Computed values

According to r²SCAN, the Zr$_\text{La}$-H$_\text{i}$ associate in A-lanthanum oxide (charge 0, C1 but nearly Cs symmetry) (remark: the structure may be metastable in r2SCAN) has a mean distance from H to 2 La neighbours (for the defect's H, 70-site cell, one k-point) of 2.479 Å and a net spin moment of 0 μB.